Computed values

Task: estimate the r²SCAN result for Be migration by the vacancy mechanism in Os (space group P63/mmc) (on Os's site, paired with a vacancy of Os).
Answer: Bader charge of Be (at the transition state) 1.58 e, magnetic moment of Be (at the transition state) 0 μB, relaxation volume (at the transition state) -5.9 Å³ and shortest Be-Os distance (at the transition state) 2.35 Å

Q: What does rev-vdW-DF2 give for the transition state for P diffusion into Si-terminated NbSi2(10-12) (1.0 P atoms/nm², between its most stable site on the surface and that up to 2.15 Å deep) (remark: the saddle leads to a state with a displaced host atom)?
A: The vibrational frequency of P in the fixed host (lower of two modes across the path) is 311 cm⁻¹ and the vibrational frequency of P in the fixed host (higher of two modes across the path) is 415 cm⁻¹.

Q: What does r²SCAN give for the recoil ejection of F from the surface of rearranged form of fluorinated wurtzite ZnO(10-10), with F (kick 25° from the outward normal at a random open azimuth to the F atom, which has 2 F-Zn bonds to the surface and is outermost, 1.34 nm² cell at 0 K) (remark: not checked against measurements)?
A: The frozen-atom removal energy (to take neutral F far away with every atom frozen) is 5.56 eV.

Task: estimate the HSE06 ΔSCF result for a Ge atom (bonded to 2 Si at 2.38 Å and 2 Ge at 2.42 to 2.44 Å; 4.4 Å from the defect's centre; 0.7 Å into the Si0.5Ge0.5 from the interface) at interstitial H (charge -1; 0.5 Å into the Si from the interface) in a stack of pseudomorphic Si0.5Ge0.5 layer on the Si(001) substrate (remark: atoms' shifts narrowly missed their lab check; one small model of the interface).
Answer: core-level Ge 2p binding-energy shift (relative to the same atom without the defect) -0.24 eV

Q: What does DD-PBE0 on HSE06 geometries give for a pair made of a substitutional scandium impurity at the hafnium site and the lithium interstitial in monoclinic HfO2 (space group P21/c) (charge +1, spin 1/2, about C1 symmetry, nucleus: Hf with 7 O at 2.04 to 2.21 Å, 2.21 Å from the atom with the most spin)?
A: The net spin on the atom (in its Voronoi cell) is -0.011 electrons.

Q: What does binary-encounter-Bethe (BEB) theory on Hartree-Fock orbitals with an ωB97M-V threshold give for gaseous Te(OEt)2 (name: diethoxotellurium) (remark: this method missed its lab check)?
A: The peak total electron-impact ionization cross section is 18.0 Å².

Q: What does G0W0@ωB97X-D3(BJ)//ωB97X-D3(BJ) give for gaseous GeF3(OH) (name: trifluoro(hydroxy)germane)?
A: The binding energy of occupied level 1 (counted from the highest, with levels of like energy grouped) is 13.9 eV, the binding energy of occupied level 2 (counted from the highest, with levels of like energy grouped) is 14.7 eV, the binding energy of occupied level 3 (counted from the highest, with levels of like energy grouped) is 15.8 eV, the binding energy of occupied level 4 (counted from the highest, with levels of like energy grouped) is 16.3 eV, the binding energy of occupied level 5 (counted from the highest, with levels of like energy grouped) is 16.6 eV and the binding energy of occupied level 6 (counted from the highest, with levels of like energy grouped) is 17.8 eV.

Q: What does r²SCAN give for Mn in place of Ir at the IrAl(110) / TaN(0001) (WC-type, Ta-terminated) coincidence interface (substituting on the most open Ir site, one solute atom per 1.14 nm², matched at 9:16 surface cells, rotated by 5.9°, TaN strained by -0.4% and -4.2%) (remark: not checked against measurements; an idealized interface, with no sites tried inside the TaN)?
A: The segregation energy from a substitutional site in bulk IrAl (negative if bound) is 0.54 eV.